{"compound": "LiInPb2O6 (lithium indium lead oxide)", "space_group": "P-31m", "method": "r²SCAN", "formation energy [eV/atom]": -1.30}
{"compound": "Cs3FeS4 (cesium iron sulfide)", "space_group": "I4/mmm", "method": "SCAN+rVV10", "remark": "not the ground state; doubtful: it includes the strain energy of another functional's geometry", "formation energy [eV/atom]": -0.89}
{"compound": "SnAu2Br8 (tin gold bromide)", "space_group": "P-1", "method": "HSE06+D3(BJ)", "remark": "doubtful: it includes the strain energy of another functional's geometry", "formation energy [eV/atom]": -0.43}
{"compound": "Ir2B3 (iridium boride)", "space_group": "P6_3/mmc", "method": "MACE-MPA-0 (machine-learned potential)", "remark": "doubtful: it relaxed to a cell whose proportions differ from the given one's by over 8%", "formation energy [eV/atom]": -0.18}
{"compound": "Ag3P (silver phosphide)", "space_group": "Pm-3m", "method": "WC", "formation energy [eV/atom]": 0.30}
{"compound": "Ba-Hg compound BaHg2", "space_group": "Imma", "method": "PET-MAD-S 1.6 (machine-learned potential)", "formation energy [eV/atom]": -0.57}
{"compound": "Mg3ZnSeS2Te", "space_group": "Fmm2", "method": "PET-OMat-S (machine-learned potential)", "formation energy [eV/atom]": -1.09}
{"compound": "TiMoWO9 (titanium molybdenum tungsten oxide)", "space_group": "P4mm", "method": "PBEsol", "formation energy [eV/atom]": -1.95}
{"compound": "Co6NiGe2Si2", "space_group": "P3m1", "method": "HSE06", "remark": "doubtful: it includes the strain energy of another functional's geometry", "formation energy [eV/atom]": -0.19}
{"compound": "Pt-Cu compound Pt8Cu", "space_group": "I4/mmm", "method": "LDA", "remark": "doubtful: it includes the strain energy of another functional's geometry", "formation energy [eV/atom]": -0.02}
{"compound": "C10H4F2O2S", "space_group": "Pnma", "method": "optPBE-vdW", "formation energy [eV/atom]": -0.33}
{"compound": "Fe-Rh-Pd compound Fe2Rh2Pd3", "space_group": "R3m", "method": "HSE06", "remark": "doubtful: it includes the strain energy of another functional's geometry", "formation energy [eV/atom]": -0.18}
{"compound": "ordered SiAs0.5P0.5", "space_group": "Amm2", "method": "PBEsol", "formation energy [eV/atom]": -0.01}
{"compound": "Mg2CoCuN2", "space_group": "Pmmm", "method": "vdW-DF2", "remark": "doubtful: it includes the strain energy of another functional's geometry", "formation energy [eV/atom]": -0.35}
{"compound": "CrB3", "space_group": "R-3m", "method": "HSE06", "remark": "doubtful: it includes the strain energy of another functional's geometry", "formation energy [eV/atom]": 0.02}
{"compound": "CuAl3As2S2", "space_group": "P-4m2", "method": "PBEsol", "formation energy [eV/atom]": -0.60}